Computed values

crystal; space group; method; remark; B/G; longitudinal sound velocity [km s⁻¹]; S-wave velocity VS [km s⁻¹]; Debye sound velocity vD [km s⁻¹]; TD [K]; amorphous limit of the lattice thermal conductivity [W/mK]
Mo4 Ta1 W4; I4/mmm, #139; r²SCAN; metallic, and in good metals electrons carry most of the heat; 2.10; 5.58; 3.01; 3.36; 398; 1.0
Cs2 F6 Na1 V1; C2/m, #12; r2SCAN+U; -; 2.11; 3.80; 2.05; 2.29; 264; 0.66